First-principles data

[LDA] ordered PtSSe₀.₅Te₀.₅ in P1, Cm ordering, 54% unlike pairs (remark: doubtful: it includes the strain energy of another functional's geometry): energy relative to the Cm order with 46% unlike pairs = -5.100 meV/atom